Computed values

With r²SCAN, we obtain for the CsCN5(10-2) surface (#14) (half a layer of N termination above N, from the bulk band edges) an IP of 5.47 eV.

With r²SCAN, we obtain for the Mg5SeS4(112) surface (#139) (MgSe termination above MgS, from the bulk band edges) an IP of 5.58 eV.